compound, space group, case, functional, remark, result
crystalline GaAs (F-43m) containing 6.25 Sn_As impurities per hundred As sites (1.4×10²¹ cm⁻³), -, "periodic dopants in charge state q = 0, undoped lattice parameters from r2SCAN", r²SCAN, -, mean linear lattice strain if the cell were freed 0.556 %; linear lattice strain per dopant density 4.05 Å³
bare Ni(111), -, "ordered monolayer of the phosphonic acid C12H27O3P (R-PO(OH)2 → RPO3* + H2, R = dodecyl), 4.81 molecules per nm², 1 per cell", rev-vdW-DF2, this kind of calculation missed its lab check; such tilts were far too large, tilt of the tails from the surface normal 36 degrees
glassy GeSe2, -, "one He atom, most stable site in a single supercell, center 3.69 Å from the nearest unperturbed host atom, shortest guest–host distance d(He–Se) = 3.70 Å, static", r²SCAN+rVV10, a learned potential made the glass, harmonic wavenumber of the guest with the glass held still (highest mode) 80 cm-1; harmonic wavenumber of the guest with the glass held still (2nd highest mode) 70 cm-1
amorphous indium-zinc oxide (1:5 In:Zn), -, "O atom (bonded to 1 In and 2 Zn; 1.84 Å from the defect) at interstitial H (charge +1; as a hydroxyl; nearest metals Zn at 2.4 Å, Zn at 2.6 Å, Zn at 2.6 Å, Zn at 2.8 Å and Zn at 2.9 Å)", r²SCAN, "such values missed their lab check; a learned potential made the glass; includes a lasting rearrangement of the glass; the sign means little, as η is near 1", quadrupole coupling C_Q of ¹⁷O 3.25 MHz; field-gradient asymmetry η 0.99
"Mo(110), with half a layer of O in threefold hollows (2×1)", -, "surface Mo atom (bonded to 2 O and 10 Mo, and to O of the adsorbate; 1.0 Å below the adsorbate-free surface's top heavy atom) beside reacted Hf(OtBu)4 (split into C12H27HfO3 (on O) and C4H9O (on Mo)), coverage 0.55 per nm²", PBEsol ΔSCF on r²SCAN+rVV10 geometries, "its lab check passed, but had no case like this; other products may be lower", "core-level Mo 3d5/2 binding energy (from the Fermi level, calibrated to one measured line) 228.41 eV; core-level Mo 3d5/2 binding-energy shift (relative to the substrate's own line) 0.52 eV"
clean rutile TiO2(110) surface, -, "Cl atom (in Cl3Si; bonded to Si; Cl-Si 2.05 Å; one of 2 alike) of the adsorbed product of the step Si2Cl6 → SiCl3* + SiCl3* (SiCl3 = trichlorosilyl), θ = 0.87 nm⁻²", r²SCAN on r²SCAN+rVV10 geometries, the product may have lower forms, "Bader charge of Cl (ground state) -0.71 e; Bader charge of Cl (with the core hole, counting its charge) 0.02 e; adsorbate's gain of Bader electrons with the core hole (which overstates the charge transfer) 0.26; range of the initial-state Cl 2p3/2 shifts over the like atoms (highest less lowest) 0.18 eV"
wurtzite GaN, -, "aluminum-on-gallium substitution complexed with interstitial fluorine, charge 0, spin 1/2, about Cs symmetry, nucleus: N with 4 Ga at 1.92 to 1.96 Å, 2.79 Å from the atom with the most spin, mean of 2 alike", PBEsol on HSE06 geometries, this charge is never the stable one, isotropic ¹⁴N hyperfine coupling a 1.77 MHz; axial ¹⁴N hyperfine coupling b (A∥ = a + 2b) 1.28 MHz; quadrupole coupling eQVzz/h of ¹⁴N -0.49 MHz; net spin on the atom (in its Voronoi cell) 0.020 electrons
tetragonal (P42/nmc) Hf0.5Zr0.5O2 with Ge on 6.25% of the cation sites and Ti on 6.25% of the cation sites, -, "stress-free, one quasi-random Hf14Zr14Ge2Ti2O64 cell", HSE06 on r²SCAN+rVV10 geometries, not checked against measurements, calculated band gap (counting any defect levels) 4.6 eV
PtAl2, Fm-3m, "fluorite-type structure, in uniaxial strain normal to (110), lateral lattice held", r²SCAN, past the first instability in r2SCAN, distance between the Pt-Al neighbours that the load stretches most (at 18% tensile strain) 2.838 Å; distance between the Pt-Al neighbours that the load stretches most (at 21% tensile strain) 2.895 Å; distance between the Pt-Al neighbours that the load stretches most (at 24% tensile strain) 2.955 Å; distance between the Pt-Al neighbours that the load stretches most (at 27% tensile strain) 3.013 Å
short-circuited capacitor of tetragonal P4mm KNbO3(001) with TiN(001) electrodes, -, "16 cation planes thick, ending in NbO2 below and KO above, rock-salt TiN strained to fit the film, started as one domain", r²SCAN+rVV10, not checked against measurements, lower principal strain of the electrode to fit the film (positive if tensile) -6.0 %; higher principal strain of the electrode to fit the film (positive if tensile) -6.0 %
H interstitial near where HfO2 meets the (0001) face of GaN, -, "depth 3.9 Å in amorphous HfO2 from interface 1 (Ga-polar (0001) GaN/a-HfO2), q = +1: bonded to 1 O, q = -1: bonded to 3 Hf", r²SCAN, one site in one model; one charge is only metastable; the glass itself may hold the carrier; includes a wider rearrangement of the stack; its depth differs with its charge; the same calculation in HSE06 missed its lab check, transition level above valence band of GaN (+1/-1) 3.18 eV
Ta2AlC, P63/mmc, "magnesium diffusion via vacancies, substitutional on the Al site, paired with V_Al", PBEsol on r²SCAN geometries, not checked against measurements, solute-vacancy binding energy (positive if they attract) -0.05 eV
"bilayer α-In2Se3-type Al2Se3 with both fourfold sides at the interface, sliding from AcBbA BcCaB to AcBbA CaAbC stacking", -, "stacking written from the bottom layer up, anion sites capitalized", DFT-LDA, not checked against measurements; the LDA lacks long-range dispersion, interlayer binding energy 8.23 meV/Å²
amorphous Ru50Zr50 with one Zr atom replaced by Sb, -, averaged over sites, r²SCAN, not checked against measurements; a learned potential made the glass; only 1 site gave a value, substitution energy (against bulk Sb and bulk Zr) 0.65 eV
monoclinic ZrO2, -, "carbon-on-oxygen substitution, O site with 4 Zr ligands, mean bond length 2.21 Å, net spin moment 1 μB when the charge is -1 and 0 μB when it is -2", HSE, one charge is never the lowest (negative U); such energies were too low in their lab check, vertical emission energy if radiative (electron capture at charge -1) 1.56 eV; vertical photoionization energy (electron release from charge -2) 3.43 eV
"Ge-substituted diamond (Fd-3m, Ge/(Ge+C) = 3.12%, Ge content 5.5×10²¹ cm⁻³)", -, "neutral dopants in a periodic supercell, undoped r2SCAN lattice parameters, without SOC", LAK on r²SCAN geometries, not checked against measurements, shift of the valence band edge on doping (aligned at the host's cores) 0.384 eV; spectral weight kept by the valence band edge 84 %; share of the valence band edge on Ge 9.4 %; shift of the conduction band edge on doping (aligned at the host's cores) 0.004 eV; spectral weight kept by the conduction band edge 92 %; share of the conduction band edge on Ge 7.4 %